{"compound": "Bi at the Σ5 (001) twist boundary in body-centred cubic Mo", "system": "one solute atom per 0.99 nm²", "method": "r²SCAN", "remark": "not checked against measurements", "free-surface segregation energy from a substitutional site in bulk Mo (negative if bound) (solute at its most stable site on either fracture surface) [eV]": -4.92}